Simulation summary

Task: estimate the DFT (PBEsol) result for a RhCo$_{5}$Ni$_{2}$(100) slab in Pmmn (slab thickness = 4.0 Å) (remark: doubtful).
Answer: spin polarisation near the Fermi level -61.87 %

Task: estimate the HSEsol result for a SrTiNiAs$_{2}$(100) slab in I-4m2 (slab thickness = 5.9 Å) (remark: doubtful).
Answer: spin polarisation near the Fermi level -52.80 %

Task: estimate the DFT (PBEsol) result for a neutral V vacancy (5-fold site) in VNbO4 in Cm (36-atom cell).
Answer: spin polarisation near the Fermi level 72.77 %, total spin moment per cell 6.915 μ_B and largest local magnetic moment (spin contribution) 1.320 μ_B

Q: What does hybrid DFT (HSE06) give for a Zr$_{5}$Fe$_{4}$Co(110) slab in P4/mmm (slab thickness = 8.8 Å) (remark: doubtful)?
A: The spin polarisation near the Fermi level is 2.60 %.

Q: What does hybrid DFT (HSE06) give for neutral cobalt on the aluminum site (next to 6 Al, 4 Co, 2 Ni and 2 Rh) in RhCo$_{2}$Ni$_{3}$Al$_{6}$ in Amm2 (24-atom simulation cell)?
A: The spin polarisation near the Fermi level is 8.13 %, the total spin moment per cell is 8.228 μ_B and the largest local magnetic moment (spin contribution) is 2.247 μ_B.

Task: estimate the hybrid DFT (HSE06) result for Fe substituting for Cu in SrCuGe in P-6m2 (1 in 8).
Answer: spin polarisation near the Fermi level 15.46 %, total spin moment per cell 2.579 μ_B and largest local magnetic moment (spin contribution) 3.233 μ_B

Task: estimate the DFT (PBEsol) result for the ThCr2Si2-type ErFe2Ge2(100) surface (3.9 Å film).
Answer: spin polarisation near the Fermi level -66.97 % and largest local magnetic moment (spin contribution) 2.416 μ_B

Task: estimate the r²SCAN+rVV10 result for a 2D form of ordered CoTeCl$_{0.5}$Br$_{0.5}$ in Pmm2 (2 ML) (remark: doubtful).
Answer: spin polarisation near the Fermi level 3.63 %

Q: What does DFT-LDA give for the (10-10) surface of Mg2FeGa3 in P63/mmc (4.5 Å film) (remark: doubtful)?
A: The spin polarisation near the Fermi level is -22.71 %.

Task: estimate the DFT (PBEsol) result for a substitutional cobalt atom in face-centered cubic Ir (Co doping level: 3.7%).
Answer: spin polarisation near the Fermi level 2.71 %

Task: estimate the GAM result for a (001) surface slab of Ir$_{2}$O$_{2}$F$_{3}$ (≈11-Å-thick layer with the outermost F substituted by Br, indices in the ordered crystal's lattice basis).
Answer: spin polarisation near the Fermi level 7.65 % and largest local magnetic moment (spin contribution) 0.855 μ_B

Q: What does r²SCAN+rVV10 give for substitutional manganese on the nickel site (site 3 of 3) in WNi$_{7}$ in P-6m2 (on 1 of 21 sublattice sites)?
A: The spin polarisation near the Fermi level is -24.08 % and the largest local magnetic moment (spin contribution) is 3.363 μ_B.